{"compound": "tetragonal InGa₄Fe", "space_group": "I4/mcm, #140", "method": "PET-OMat-S (machine-learned potential)", "volume [Å³/atom]": 17.7}
{"compound": "CrB-type ScSi", "system": "(100) slab, 9.9 Å film", "method": "r²SCAN+D3(BJ)-ATM", "density of states within about 0.2 eV of the Fermi level [states/eV per atom]": 0.733}